Simulation summary

Crystal & Symmetry & Case & Functional & Remark & Result \\
\hline
Mn3Ir & P6_3/mmc, No. 194 & (0001) surface, 6.0 Å thin film & GGA-PBEsol & doubtful & N(E) within ~0.2 eV of EF 1.662 states/eV per atom \\
NbVCO & R3m, No. 160 & - & r²SCAN & - & N(E) within ~0.2 eV of EF 0.431 states/eV per atom; average vF 4.650 10⁵ m/s \\
Hf4Al2CN & P-3m1, No. 164 & - & GGA-PBEsol & - & N(E) within ~0.2 eV of EF 0.361 states/eV per atom \\
nickel trialuminide & C2/m, No. 12 & (010) surface, 6.9 Å thin film & GGA-PBEsol & - & N(E) within ~0.2 eV of EF 0.480 states/eV per atom \\
HfSi2 & - & (110) film, about 11 Å thick, with Nb for the outermost Hf & GGA-PBE & - & N(E) within ~0.2 eV of EF 0.452 states/eV per atom \\
MnFe2Co & P4mm & (110) surface, 7.9 Å film & RPBE & - & N(E) within ~0.2 eV of EF 1.159 states/eV per atom; degree of spin polarisation around EF 12.76 %; maximum local spin moment 3.015 Bohr magnetons \\
NiAs-type nickel monotelluride & P6_3/mmc, No. 194 & - & GGA-PBE & - & N(E) within ~0.2 eV of EF 0.600 states/eV per atom \\
CoAuPb4 & I422, No. 97 & (100) surface, 10.3 Å thin film & DFT-LDA & - & N(E) within ~0.2 eV of EF 0.752 states/eV per atom \\
AuTlSe2 & I-4m2, No. 119 & (100) surface, 9.2 Å thin film & r²SCAN & - & N(E) within ~0.2 eV of EF 0.368 states/eV per atom \\
VW2Si6 & Immm, No. 71 & (010) surface, 7.8 Å thin film & r²SCAN & - & N(E) within ~0.2 eV of EF 0.697 states/eV per atom \\
NiPtGeSi & Pmn2_1, No. 31 & (100) surface, 3.6 Å thin film & r²SCAN & - & N(E) within ~0.2 eV of EF 0.557 states/eV per atom \\
PrFe2GaSb & I4mm & (100) surface, 8.2 Å film & DFT-LDA & doubtful & N(E) within ~0.2 eV of EF 1.199 states/eV per atom \\
actinium dihydride & Fm-3m, No. 225 & (111) surface, 6.7 Å thin film & LDA+SOC & doubtful & N(E) within ~0.2 eV of EF 0.613 states/eV per atom \\
Sr & - & (10-10) film, about 7 Å thick & GGA-PBEsol & - & N(E) within ~0.2 eV of EF 1.401 states/eV per atom \\
θ-tantalum(III) nitride & P-6m2, No. 187 & (11-20) surface, 8.8 Å thin film & GGA-PBE & - & N(E) within ~0.2 eV of EF 0.505 states/eV per atom \\
Fe3MnPtNi & P4mm, No. 99 & (110) surface, 5.4 Å thin film & r²SCAN & - & N(E) within ~0.2 eV of EF 0.712 states/eV per atom; degree of spin polarisation around EF -60.63 %; maximum local spin moment 3.935 Bohr magnetons \\
germanium(II) telluride & P6_3/mmc, No. 194 & (10-10) surface, 18.4 Å thin film & GGA-PBEsol & doubtful & N(E) within ~0.2 eV of EF 0.176 states/eV per atom \\
NiCuAl2 & P4/mmm, No. 123 & - & GGA-PBE & - & N(E) within ~0.2 eV of EF 0.229 states/eV per atom \\
Fe3Ge2 & P-6m2, No. 187 & (11-20) surface, 3.9 Å thin film & GGA-PBEsol & - & N(E) within ~0.2 eV of EF 1.174 states/eV per atom; degree of spin polarisation around EF -30.60 %; maximum local spin moment 1.991 Bohr magnetons \\
rock-salt yttrium monosulphide & Fm-3m, No. 225 & (001) surface, 16.4 Å thin film & DFT-LDA & - & N(E) within ~0.2 eV of EF 0.415 states/eV per atom \\
ZnAl2 & Immm, No. 71 & (001) surface, 16.9 Å thin film & GGA-PBEsol & - & N(E) within ~0.2 eV of EF 0.369 states/eV per atom \\
Co2Pd & - & (110)-oriented slab, slab thickness ca. 7 Å, Miller indices {100} referred to the underlying cubic lattice & GGA-PBEsol & - & N(E) within ~0.2 eV of EF 1.076 states/eV per atom; degree of spin polarisation around EF -68.85 %; maximum local spin moment 1.920 Bohr magnetons \\
TaMo & Cmmm & - & DFT-LDA & - & N(E) within ~0.2 eV of EF 0.710 states/eV per atom; average vF 6.606 10⁵ m/s \\
Cu2TlTe2 & I4/mmm, No. 139 & (100) surface, 3.9 Å thin film & r²SCAN & - & N(E) within ~0.2 eV of EF 0.435 states/eV per atom \\
NiTeSe & P3m1, No. 156 & (11-20) surface, 5.6 Å thin film & r²SCAN & - & N(E) within ~0.2 eV of EF 0.725 states/eV per atom \\
indium metal & I-43d, No. 220 & (001) surface, 9.0 Å thin film & WC & doubtful & N(E) within ~0.2 eV of EF 0.455 states/eV per atom \\
HgIn & R-3m, No. 166 & (11-20) surface, 7.4 Å thin film & GGA-PBE & - & N(E) within ~0.2 eV of EF 0.474 states/eV per atom \\
yttrium diboride & - & (11-20)-oriented slab, t ≈ 10 Å, outermost Y atoms replaced with Hf & GGA-PBEsol & - & N(E) within ~0.2 eV of EF 0.553 states/eV per atom \\
Ni2ZnCu & Fm-3m, No. 225 & - & GGA-PBE & doubtful & N(E) within ~0.2 eV of EF 0.278 states/eV per atom \\
gamma′-Cu3Al & - & (100) surface, 6.4 Å thin film & GGA-PBE & - & N(E) within ~0.2 eV of EF 0.418 states/eV per atom \\
V4GaS8 & F-43m & (001) surface, 9.6 Å film & DFT-LDA & - & N(E) within ~0.2 eV of EF 0.728 states/eV per atom; degree of spin polarisation around EF 12.90 %; maximum local spin moment 0.596 Bohr magnetons \\
Ge2C3 & R3m, No. 160 & atomically thin sheet, 1L & DFT-LDA & - & N(E) within ~0.2 eV of EF 0.127 states/eV per atom \\